Simulation summary

HgF2 [Fm-3m] was studied in DFT-r2SCAN, where its magnetic moment per atom equals 0.0 μB per atom.
Within DD-r²SCANH with spin-orbit coupling, Ag3VSe4 [P-43m] is found to have a theoretical E_gap of 1.8 eV.